First-principles data

formula, space group, method, remark, ΔE_mix vs. C2/m SrH4O2Br2 and C2/m SrH4O2Cl2 [meV atom⁻¹]
SrH4O2BrCl, "Cm, No. 8", HSEsol, doubtful: the cell and its end members may not have kept one structure, 1.073